First-principles data

| compound | symmetry | case | functional | remark | ¹¹⁵In hyperfine A-tensor eigenvalue with the smallest absolute value [MHz] | intermediate-magnitude principal value of the ¹¹⁵In hyperfine tensor [MHz] | largest-magnitude principal value of the ¹¹⁵In hyperfine tensor [MHz] |
|---|---|---|---|---|---|---|---|
| c-In2O3 | - | (N_O + Ti_In) complex, charge +1, spin 1/2, on the In site with 6 O at a mean 2.19 Å, about C1 symmetry, nucleus: In with 6 O at 2.11 to 2.27 Å, 4.18 Å from the atom with the most spin | DFT-HSE06 | this charge is never the stable one; the isotropic part lacks core polarization | -13.0 | -15.7 | -16.0 |
| InGaZnO4 | P2/m | Tc on Ga's site, Ga and Zn ordered in rows, charge +1, spin 3/2, about Cs symmetry, nucleus: In with 6 O at 2.15 to 2.32 Å, 3.72 Å from the atom with the most spin | DFT-HSE06 | the isotropic part lacks core polarization | 10.4 | 10.5 | 14.0 |